We ran r2SCAN on As2C2Nb3Ti in P3m1 and found that its 4s-projected electron count per As site in the occupied bands is 1.5, its arsenic 4s band centre (filled states only, Fermi level at zero) is -11.82 eV, its 4p-projected electron count per As site in the occupied bands is 3.6 and its arsenic 4p band centre (filled states only, Fermi level at zero) is -3.91 eV.

We ran r2SCAN on YCuSn2 in P4/nmm and found that its 4d-projected electron count per Y site in the occupied bands is 2.3, its yttrium 4d band centre (filled states only, Fermi level at zero) is -2.26 eV, its 3d-projected electron count per Cu site in the occupied bands is 9.7, its copper 3d band centre (filled states only, Fermi level at zero) is -3.31 eV, its 5s-projected electron count per Sn site in the occupied bands is 1.4 and its tin 5s band centre (filled states only, Fermi level at zero) is -7.31 eV.

We ran r2SCAN on Ga4HfMn2 in I4/mmm and found that its 5d-projected electron count per Hf site in the occupied bands is 3.2, its hafnium 5d band centre (filled states only, Fermi level at zero) is -2.33 eV, its 3d-projected electron count per Mn site in the occupied bands is 5.7, its manganese 3d band centre (filled states only, Fermi level at zero) is -2.45 eV, its 4s-projected electron count per Ga site in the occupied bands is 1.0 and its gallium 4s band centre (filled states only, Fermi level at zero) is -7.34 eV.

When H4La2Se in R-3m is calculated with r2SCAN, the 5d-projected electron count per La site in the occupied bands is 1.9, the La 5d-band center vs. VBM (occupied states) is -2.27 eV, the 4f-projected electron count per La site in the occupied bands is 0.2, the La 4f-band center vs. VBM (occupied states) is -1.49 eV, the 1s-projected electron count per H site in the occupied bands is 1.1 and the H 1s-band center vs. VBM (occupied states) is -2.23 eV.

We ran r²SCAN+U on Co3MgO13P3 in P-1 and found that its 3d-projected electron count per Co site in the occupied bands is 6.8, its Co 3d-band center vs. VBM (occupied states) is -4.00 eV, its 3p-projected electron count per P site in the occupied bands is 1.0, its P 3p-band center vs. VBM (occupied states) is -5.22 eV, its 2p-projected electron count per O site in the occupied bands is 5.1 and its O 2p-band center vs. VBM (occupied states) is -3.04 eV.

When Cu2Se2TeZr in C2/m is calculated with r2SCAN, the 3d-projected electron count per Cu site in the occupied bands is 9.7, the Cu 3d-band center vs. VBM (occupied states) is -2.61 eV, the 4d-projected electron count per Zr site in the occupied bands is 2.9, the Zr 4d-band center vs. VBM (occupied states) is -3.08 eV, the 5s-projected electron count per Te site in the occupied bands is 1.8 and the Te 5s-band center vs. VBM (occupied states) is -11.32 eV.

When GaNa2PaS5 in Cmc21 is calculated with r²SCAN+rVV10, the 3p-projected electron count per S site in the occupied bands is 4.6 and the S 3p-band center vs. VBM (occupied states) is -2.09 eV.

We ran r²SCAN+rVV10 on BiSb2 in P-3m1 and found that its 6s-projected electron count per Bi site in the occupied bands is 1.9, its bismuth 6s band centre (filled states only, Fermi level at zero) is -11.16 eV, its 6p-projected electron count per Bi site in the occupied bands is 3.1, its bismuth 6p band centre (filled states only, Fermi level at zero) is -3.09 eV, its 5s-projected electron count per Sb site in the occupied bands is 1.8 and its antimony 5s band centre (filled states only, Fermi level at zero) is -9.34 eV.

When C17H18N2S2 in P-1 is calculated with r²SCAN+rVV10, the 3p-projected electron count per S site in the occupied bands is 4.0 and the S 3p-band center vs. VBM (occupied states) is -2.35 eV.

We ran r2SCAN on CuIn2Sc in Cmcm and found that its 5p-projected electron count per In site in the occupied bands is 2.5 and its indium 5p band centre (filled states only, Fermi level at zero) is -3.30 eV.

When Sr2GdRuO6 in I4/m is calculated with r2SCAN, the 2p-projected electron count per O site in the occupied bands is 5.0 and the O 2p-band center vs. VBM (occupied states) is -2.62 eV.

When Sc4CuAu2Zn in R-3m is calculated with r2SCAN, the 3d-projected electron count per Sc site in the occupied bands is 2.0, the scandium 3d band centre (filled states only, Fermi level at zero) is -2.13 eV, the 3d-projected electron count per Cu site in the occupied bands is 9.7, the copper 3d band centre (filled states only, Fermi level at zero) is -3.18 eV, the 5d-projected electron count per Au site in the occupied bands is 9.5 and the gold 5d band centre (filled states only, Fermi level at zero) is -5.37 eV.

When Fe3Zn4 in P63/m is calculated with r2SCAN, the 3d-projected electron count per Fe site in the occupied bands is 6.9, the iron 3d band centre (filled states only, Fermi level at zero) is -2.70 eV, the 3d-projected electron count per Zn site in the occupied bands is 10 and the zinc 3d band centre (filled states only, Fermi level at zero) is -7.75 eV.

When F8InNp2 in C2/m is calculated with r²SCAN+U, the 5f-projected electron count per Np site in the occupied bands is 3.8, the Np 5f-band center vs. VBM (occupied states) is -1.34 eV, the 2p-projected electron count per F site in the occupied bands is 5.5 and the F 2p-band center vs. VBM (occupied states) is -5.45 eV.

We ran r2SCAN on GaMgNi2 in Fm-3m and found that its 3d-projected electron count per Ni site in the occupied bands is 9.0, its nickel 3d band centre (filled states only, Fermi level at zero) is -1.93 eV, its 4s-projected electron count per Ga site in the occupied bands is 1.4, its gallium 4s band centre (filled states only, Fermi level at zero) is -7.44 eV, its 4p-projected electron count per Ga site in the occupied bands is 3.0 and its gallium 4p band centre (filled states only, Fermi level at zero) is -3.71 eV.

We ran r2SCAN on Au2SnSb in Pmmm and found that its 5d-projected electron count per Au site in the occupied bands is 9.6, its gold 5d band centre (filled states only, Fermi level at zero) is -4.88 eV, its 5s-projected electron count per Sn site in the occupied bands is 1.8, its tin 5s band centre (filled states only, Fermi level at zero) is -7.04 eV, its 5p-projected electron count per Sn site in the occupied bands is 2.5 and its tin 5p band centre (filled states only, Fermi level at zero) is -3.46 eV.

When AgS8Ta4 in P63/mmc is calculated with r2SCAN, the 4d-projected electron count per Ag site in the occupied bands is 9.8, the silver 4d band centre (filled states only, Fermi level at zero) is -3.84 eV, the 5d-projected electron count per Ta site in the occupied bands is 3.9, the 3p-projected electron count per S site in the occupied bands is 4.5 and the sulfur 3p band centre (filled states only, Fermi level at zero) is -3.64 eV.

We ran r²SCAN+rVV10 on Cl5CsK2Pb in Immm and found that its 6p-projected electron count per Pb site in the occupied bands is 1.4, its 3p-projected electron count per Cl site in the occupied bands is 5.7 and its Cl 3p-band center vs. VBM (occupied states) is -2.18 eV.

We ran r²SCAN+U on CrNa2NpO6 in P21/c and found that its 3d-projected electron count per Cr site in the occupied bands is 4.0, its Cr 3d-band center vs. VBM (occupied states) is -2.54 eV, its 6d-projected electron count per Np site in the occupied bands is 1.8, its Np 6d-band center vs. VBM (occupied states) is -4.33 eV, its 5f-projected electron count per Np site in the occupied bands is 3.5 and its Np 5f-band center vs. VBM (occupied states) is -3.03 eV.

We ran r2SCAN on Mg2PtRh in P4/mmm and found that its 4d-projected electron count per Rh site in the occupied bands is 8.9, its rhodium 4d band centre (filled states only, Fermi level at zero) is -1.77 eV, its 5d-projected electron count per Pt site in the occupied bands is 9.4 and its platinum 5d band centre (filled states only, Fermi level at zero) is -3.15 eV.

When Ra3GaN3 in P63/m is calculated with r²SCAN+rVV10, the 4s-projected electron count per Ga site in the occupied bands is 1.0, the gallium 4s band centre (filled states only, Fermi level at zero) is -7.56 eV, the 4p-projected electron count per Ga site in the occupied bands is 1.3, the gallium 4p band centre (filled states only, Fermi level at zero) is -2.44 eV, the 2p-projected electron count per N site in the occupied bands is 4.6 and the nitrogen 2p band centre (filled states only, Fermi level at zero) is -1.31 eV.

We ran r2SCAN on LaN3Os in P21/c and found that its 5d-projected electron count per La site in the occupied bands is 1.3, its La 5d-band center vs. VBM (occupied states) is -4.40 eV, its 4f-projected electron count per La site in the occupied bands is 0.2, its La 4f-band center vs. VBM (occupied states) is -3.00 eV, its 5d-projected electron count per Os site in the occupied bands is 5.4 and its Os 5d-band center vs. VBM (occupied states) is -5.67 eV.

We ran r2SCAN on C2NTi6 in P42/mnm and found that its 3d-projected electron count per Ti site in the occupied bands is 2.8, its titanium 3d band centre (filled states only, Fermi level at zero) is -1.88 eV, its 2p-projected electron count per C site in the occupied bands is 3.4, its carbon 2p band centre (filled states only, Fermi level at zero) is -3.41 eV, its 2p-projected electron count per N site in the occupied bands is 4.2 and its nitrogen 2p band centre (filled states only, Fermi level at zero) is -5.13 eV.

When Ba6F3NP2 in C2/m is calculated with r²SCAN+rVV10, the 5p-projected electron count per Ba site in the occupied bands is 6.0, the Ba 5p-band center vs. VBM (occupied states) is -12.86 eV, the 3p-projected electron count per P site in the occupied bands is 4.8, the P 3p-band center vs. VBM (occupied states) is -0.55 eV, the 2p-projected electron count per N site in the occupied bands is 4.7 and the N 2p-band center vs. VBM (occupied states) is -0.68 eV.

We ran r²SCAN+rVV10 on C13H9BrN4 in Cc and found that its 4p-projected electron count per Br site in the occupied bands is 5.0 and its Br 4p-band center vs. VBM (occupied states) is -2.45 eV.

We ran r2SCAN on CoN3Sr in Cmcm and found that its 3d-projected electron count per Co site in the occupied bands is 7.4, its cobalt 3d band centre (filled states only, Fermi level at zero) is -2.91 eV, its 2p-projected electron count per N site in the occupied bands is 3.7 and its nitrogen 2p band centre (filled states only, Fermi level at zero) is -5.66 eV.

When F5NpTl in Immm is calculated with r²SCAN+U, the 6s-projected electron count per Tl site in the occupied bands is 1.9, the Tl 6s-band center vs. VBM (occupied states) is -2.48 eV, the 6p-projected electron count per Tl site in the occupied bands is 0.3, the Tl 6p-band center vs. VBM (occupied states) is -3.94 eV, the 6d-projected electron count per Np site in the occupied bands is 1.1 and the Np 6d-band center vs. VBM (occupied states) is -4.46 eV.

We ran r2SCAN on In8Sn3 in C2/m and found that its 5p-projected electron count per Sn site in the occupied bands is 2.3 and its tin 5p band centre (filled states only, Fermi level at zero) is -3.02 eV.

When AgHg2InTe4 in I-42m is calculated with r²SCAN+rVV10, the 5p-projected electron count per In site in the occupied bands is 1.7, the 5s-projected electron count per Te site in the occupied bands is 1.8, the Te 5s-band center vs. VBM (occupied states) is -11.32 eV, the 5p-projected electron count per Te site in the occupied bands is 4.7 and the Te 5p-band center vs. VBM (occupied states) is -2.57 eV.

When plutonium tetrachloride (PuCl4) in P2/c is calculated with r²SCAN+rVV10, the 6d-projected electron count per Pu site in the occupied bands is 2.2, the 5f-projected electron count per Pu site in the occupied bands is 4.9, the Pu 5f-band center vs. VBM (occupied states) is -1.21 eV, the 3p-projected electron count per Cl site in the occupied bands is 5.2 and the Cl 3p-band center vs. VBM (occupied states) is -1.91 eV.

We ran r2SCAN on IrScSn in P-62m and found that its 5p-projected electron count per Sn site in the occupied bands is 2.9 and its tin 5p band centre (filled states only, Fermi level at zero) is -3.38 eV.

We ran r2SCAN on AuGa2In2 in P4/mbm and found that its 5d-projected electron count per Au site in the occupied bands is 9.6, its gold 5d band centre (filled states only, Fermi level at zero) is -4.97 eV, its 5s-projected electron count per In site in the occupied bands is 1.3, its indium 5s band centre (filled states only, Fermi level at zero) is -4.34 eV, its 5p-projected electron count per In site in the occupied bands is 1.6 and its indium 5p band centre (filled states only, Fermi level at zero) is -4.15 eV.